Simulation summary

compound & functional & remark & result \\
\hline
a-As24Sb24Te29Se23 (at.%) & r2SCAN+rVV10 & a learned potential made the glass & density (d) 5.377 g/cm3; E-modulus 19.9 GPa; mean coordination number 2.57; average bond distance 2.676 Å; ΔE_f -0.0128 eV/atom \\
a-Sn14Ge32As11Te43 (at.%) & r2SCAN with HSE06's shift & a learned potential made the glass; this method failed a lab check: Tauc gap, between like materials & theoretical optical band gap E_g from the Tauc plot 0.452 eV \\
a-Si0.91Zr0.09O0.8N0.8 & r2SCAN with HSE06's shift & a learned potential made the glass & theoretical optical band gap E_g from the Tauc plot 4.05 eV; optical constant n at 633 nm 1.831 \\
a-In2O3–SnO2–Al2O3 (53.7 mol% In2O3, 37.4 mol% SnO2, 8.9 mol% Al2O3) & r2SCAN+rVV10 & a learned potential made the glass & density (d) 6.444 g/cm3; E-modulus 117 GPa; average cation coordination 5.54; average bond distance 2.105 Å; ΔE_f -1.93 eV/atom \\
a-Ti67Nb28N5 (at.%) & DFT (r2SCAN) & a learned potential made the glass & density (d) 5.741 g/cm3; mean coordination number 12.1; average bond distance 2.895 Å; ΔE_f -0.0383 eV/atom \\
a-Y0.55Hf0.45O1.11N0.41 & DFT (r2SCAN) & a learned potential made the glass & static relative permittivity ε_r 20.3 \\
a-Ge31Sb36Se33 (at.%) & r2SCAN+rVV10 & a learned potential made the glass & density (d) 5.348 g/cm3; E-modulus 31.7 GPa; mean coordination number 3.08; average bond distance 2.628 Å; ΔE_f -0.0217 eV/atom \\
Co61Si13B26 amorphous alloy (at.%) & DFT (r2SCAN) & a learned potential made the glass & density (d) 7.487 g/cm3; mean coordination number 11.6; average bond distance 2.353 Å; ΔE_f -0.0981 eV/atom \\
amorphous Ge21Sb10Te36Se33 & DFT (r2SCAN) & a learned potential made the glass & static relative permittivity ε_r 21.8 \\
a-Al2O3–SiO2–TiO2 (43.9 mol% Al2O3, 48.9 mol% SiO2, 7.2 mol% TiO2) & r2SCAN+rVV10 & a learned potential made the glass & density (d) 2.889 g/cm3; E-modulus 118 GPa; average cation coordination 4.36; average bond distance 1.754 Å; ΔE_f -3.10 eV/atom \\
amorphous In67Ga17Al16 oxide & r2SCAN with HSE06's shift & a learned potential made the glass & optical constant n at 633 nm 2.013 \\
amorphous C80H20 at 2.219 g/cm³ & r2SCAN+rVV10 & a learned potential made the glass & E-modulus 251 GPa; mean coordination number 3.24; average bond distance 1.446 Å; ΔE_f 0.373 eV/atom; pressure (p) 6.7 GPa \\
a-SiO2–Al2O3–BaO (67 mol% SiO2, 13.6 mol% Al2O3, 19.3 mol% BaO) & r2SCAN+rVV10 & a learned potential made the glass & density (d) 3.075 g/cm3; E-modulus 68.4 GPa; average cation coordination 4.67; average bond distance 2.007 Å; ΔE_f -3.12 eV/atom \\
a-Si95C5 (2.349 g/cm3) & DFT (r2SCAN) & a learned potential made the glass & static relative permittivity ε_r 15.9 \\
a-ZrO2–La2O3 (78.8 mol% ZrO2, 21.2 mol% La2O3) & r2SCAN+rVV10 & a learned potential made the glass & density (d) 5.799 g/cm3; E-modulus 122 GPa; average cation coordination 6.68; average bond distance 2.269 Å; ΔE_f -3.72 eV/atom \\
amorphous La73Al20Hf7 oxide & r2SCAN+rVV10 & a learned potential made the glass & density (d) 5.983 g/cm3; E-modulus 82.4 GPa; average cation coordination 6.01; average bond distance 2.349 Å; ΔE_f -3.63 eV/atom \\
a-Bi2O3–Nb2O5 (58 mol% Bi2O3, 42 mol% Nb2O5) & r2SCAN+rVV10 & a learned potential made the glass & density (d) 6.890 g/cm3; E-modulus 60.3 GPa; average cation coordination 5.69; average bond distance 2.177 Å; ΔE_f -2.12 eV/atom \\
a-B0.51Si0.27Al0.22O0.92N0.48 & r2SCAN+rVV10 & a learned potential made the glass & density (d) 2.488 g/cm3; E-modulus 109 GPa; average cation coordination 3.58; average bond distance 1.601 Å; ΔE_f -2.14 eV/atom \\
a-Y2O3–SiO2–Lu2O3–HfO2 (29.7 mol% Y2O3, 31.9 mol% SiO2, 15.2 mol% Lu2O3, 23.2 mol% HfO2) & r2SCAN with HSE06's shift & a learned potential made the glass & theoretical optical band gap E_g from the Tauc plot 5.54 eV; optical constant n at 633 nm 1.897 \\
a-Ge31Te33S36 (at.%) & r2SCAN+rVV10 & a learned potential made the glass & density (d) 4.114 g/cm3; E-modulus 19.5 GPa; mean coordination number 2.63; average bond distance 2.431 Å; ΔE_f -0.124 eV/atom \\
Ta62W18B20 amorphous alloy (at.%) & DFT (r2SCAN) & a learned potential made the glass & density (d) 15.62 g/cm3; mean coordination number 12.1; average bond distance 2.829 Å; ΔE_f -0.0297 eV/atom \\
a-ZnO–ZrO2–HfO2 (50 mol% ZnO, 30 mol% ZrO2, 20 mol% HfO2) & r2SCAN+rVV10 & a learned potential made the glass & density (d) 6.414 g/cm3; E-modulus 113 GPa; average cation coordination 5.28; average bond distance 2.065 Å; ΔE_f -2.80 eV/atom \\
a-Si0.85Al0.15O0.77N0.77 & DFT (r2SCAN) & a learned potential made the glass & static relative permittivity ε_r 6.50 \\
a-Si40As20P9Te31 (at.%) & DFT (r2SCAN) & a learned potential made the glass & static relative permittivity ε_r 12.9 \\
a-SnO2–HfO2–Ga2O3 (60 mol% SnO2, 28.9 mol% HfO2, 11.1 mol% Ga2O3) & DFT (r2SCAN) & a learned potential made the glass & static relative permittivity ε_r 14.8 \\
a-SiO2–La2O3–Al2O3 (78.8 mol% SiO2, 10.9 mol% La2O3, 10.3 mol% Al2O3) & a learned potential & - & mass per unit volume 3.087 g/cm3; atomic number density 68.14 atoms/nm³; mean coordination of the cations 4.544 \\
a-Ag11Se89 (at.%) & r2SCAN with HSE06's shift & a learned potential made the glass; this method failed a lab check: Tauc gap, between like materials & theoretical optical band gap E_g from the Tauc plot 0.829 eV \\
amorphous Ge36Te37Se27 & r2SCAN with HSE06's shift & a learned potential made the glass; this method failed a lab check: Tauc gap, between like materials & theoretical optical band gap E_g from the Tauc plot 0.708 eV \\
amorphous Sb9P6Te80S5 & r2SCAN with HSE06's shift & a learned potential made the glass & optical constant n at 1550 nm 4.936 \\
a-HfO2-TiO2 (molar ratio 91:9) & r2SCAN with HSE06's shift & a learned potential made the glass & theoretical optical band gap E_g from the Tauc plot 4.53 eV; optical constant n at 633 nm 2.093 \\
a-Al2O3–TiO2–SiO2–La2O3 (29.3 mol% Al2O3, 44 mol% TiO2, 22.7 mol% SiO2, 4 mol% La2O3) & r2SCAN with HSE06's shift & a learned potential made the glass & theoretical optical band gap E_g from the Tauc plot 4.34 eV; optical constant n at 633 nm 1.898 \\
a-Bi2O3–PbO–ZrO2 (33.3 mol% Bi2O3, 48 mol% PbO, 18.7 mol% ZrO2) & r2SCAN+rVV10 & a learned potential made the glass & density (d) 7.719 g/cm3; E-modulus 35.4 GPa; average cation coordination 4.77; average bond distance 2.265 Å; ΔE_f -1.64 eV/atom \\